Calculated properties

Calculations on interstitial fluorine in ZrSi2 (zirconium disilicide) (Cmcm, No. 63) (F at its preferred site, with 1 Si and 1 Zr in its coordination shell) with DFT-r2SCAN yield a Bader charge on F of -0.96 e and a Bader atomic volume of fluorine of 9.4 Å^3. Calculations on F off-centre on a vacant Ni site in NiAl (Pm-3m) (CsCl type structure, 108-site supercell) with DFT-r2SCAN yield a Bader charge on F of -1.01 e, a nearest F–Al separation of 1.92 angstrom, a distance of the fluorine atom from its nominal lattice position of 0.74 angstrom, a nearest-neighbour coordination of fluorine of 2, a trace of the relaxation volume tensor of 3.1 Å^3 and a minimum elastic dipole eigenvalue P_min of 1.2 eV. With r²SCAN on r²SCAN+rVV10 geometries, we obtain for an F atom (in F4W; bonded to W; F-W 1.84 Å) of the adsorbed product of the step WF5* → WF4* + F* (earlier: WF6 dissociates at its bond to F) on bare monoclinic HfO2(-111) (coverage 0.76 per nm²) (remark: the product may have lower forms) a ground-state QTAIM charge of F of -0.61 e, a F Bader charge (core-hole state, incl. hole charge) of 0.05 e and an extra electrons in the adsorbate's Bader volumes with the core hole relative to the ground state (overestimate of charge transfer) of 0.34. With r²SCAN on r²SCAN+rVV10 geometries, we obtain for an F atom (in F5Mo; bonded to Mo; one of 3 alike) of reacted MoF6 (split into F5MoO (with O from the slab, on Zn) and F (on Zn)) on fluorinated wurtzite-phase ZnO(10-10) carrying 11.9 F/nm² (adsorbate coverage of 0.75 per nm²) (remark: the surface is metastable, as it has a lower form; other products may be lower; less sure, as electrons probably drifted into a level that the hole pulls down) a F Bader charge (core-hole state, incl. hole charge) of 0.07 e and an extra electrons in the adsorbate's Bader volumes with the core hole relative to the ground state (overestimate of charge transfer) of 0.33.